Calculated properties

At the r2SCAN+D3(BJ) level, triclinic CsS₃Si (P1̄, no. 2) (remark: doubtful: it includes the strain energy of another functional's geometry) shows an energy of formation of -1.07 eV per atom. According to HSE06+D3, Al3GaSe2S2 (Pm) has a highest zone-centre vibration of the computed cell of 481.6 cm⁻¹ and an energy of mixing from Ga2SeS and Al2SeS in the P2/m structure of -8.433 meV/atom. According to TM, hexagonal CuSiZr (P6̄m2, no. 187) (remark: doubtful: it relaxed to a cell whose proportions differ from the given one's by over 8%) has a density of states within about 0.4 eV of the Fermi level of 0.499 states/eV per atom. At the r2SCAN level, AgAl (I41/amd) shows a resistivity from phonons at 300 K (in the basal plane) of 8.797 μΩ cm, a resistivity from phonons at 300 K (along c) of 10.62 μΩ cm, an electron-phonon coupling constant λ of 0.489 and an electrons' mean free path at 300 K of 9.892 nm.